Computed values

Within r²SCAN, orthorhombic Nb₈O₁₄Sr [Pbam] is found to have a rms displacement at 298 K (Sr, a) of 0.097 Å, a rms displacement at 298 K (Sr, b) of 0.115 Å, a rms displacement at 298 K (Sr, c) of 0.140 Å, a rms displacement at 298 K (Nb, a) of 0.056 Å, a rms displacement at 298 K (Nb, b) of 0.052 Å and a rms displacement at 298 K (Nb, c) of 0.052 Å. Within r2SCAN and HSE06, trigonal BaO₆RuTe [P312] is found to have a largest longitudinal e of 0.17 C/m², a largest longitudinal d of 2.4 pC/N, a largest shear d of 5.3 pC/N, a size of hydrostatic d of 0.0 pC/N, a largest longitudinal g of 22.0 mV m/N and a largest thickness coupling k2 of 0.1 %. hexagonal As₄BrKO₆ [P6/mmm] (300 K) was studied in r2SCAN+rVV10, where its lattice thermal conductivity equals 3.6 W/(m K), its isotopically pure lattice thermal conductivity equals 3.6 W/(m K), its lattice thermal conductivity in 100 nm grains equals 3.3 W/(m K), its lattice thermal diffusivity equals 1.9 mm²/s, its isochoric heat capacity equals 1.88 MJ/(m³ K) and its heat capacity weighted anharmonic linewidth percent of frequency equals 4.4. Within r²SCAN, LaBiAl2O6 [Imm2] is found to have a rms displacement along one axis at 0 K (La) of 0.033 Å, a rms displacement along one axis at 0 K (Bi) of 0.031 Å, a rms displacement along one axis at 0 K (Al) of 0.042 Å and a rms displacement along one axis at 0 K (O) of 0.055 Å. The XPS Ca 2p3/2 signal of orthorhombic calcium orthogermanate [Pnma] was studied in HSE06, where its binding energy from the valence band top equals 342.40 eV. Within r²SCAN, monoclinic B₃Be₂KO₇ [C2/c] is found to have a highest polar longitudinal frequency of 1528 cm-1. monoclinic B₇Fe₃O₁₄ [Cc] was studied in r2SCAN+U, where its highest phonon frequency equals 1426 cm-1, its highest longitudinal phonon frequency at gamma equals 1426 cm-1, its mean phonon frequency equals 629 cm-1, its Debye temperature of the mean phonon frequency equals 1207 K, its widest phonon gap equals 131 cm-1 and its zero point energy equals 117.0 meV/atom. Within r2SCAN+U and HSE06, triclinic As₂Cu₂MnO₈ [P1̄] is found to have an electronic permittivity of 3.62, an ionic permittivity of 13.8, a refractive index of 1.90, a birefringence of 0.077, a reflectance below the gap of 0.097 and an electronic polarisability of 17.4 Å³ per formula unit. The Co 2p core level of Mn2CoSn [Imm2] (reference: CoTe2, in space group 164) was studied in r²SCAN, where its binding energy from the Fermi level equals 778.18 eV, its binding energy shift equals 0.12 eV, its initial state part of the shift equals 0.77 eV and its screening part of the shift equals -0.65 eV. Within r²SCAN, chalcopyrite silver aluminum disulfide (remark: signs depend on the cell's orientation) is found to have a second-harmonic coefficient (d14) of 3.50 pm/V. monoclinic As₄Ca₃Sr₂ [P2₁/c] was studied in r2SCAN+rVV10, where its highest phonon frequency equals 252 cm-1, its highest longitudinal phonon frequency at gamma equals 252 cm-1, its mean phonon frequency equals 140 cm-1, its Debye temperature of the mean phonon frequency equals 269 K, its widest phonon gap equals 0 cm-1 and its zero point energy equals 26.1 meV/atom. hexagonal Cl₃O₆Pr₃W [P6₃/m] was studied in r²SCAN, where its mean phonon frequency (Pr) equals 128 cm-1, its mean phonon frequency (W) equals 202 cm-1, its mean phonon frequency (O) equals 451 cm-1 and its mean phonon frequency (Cl) equals 184 cm-1.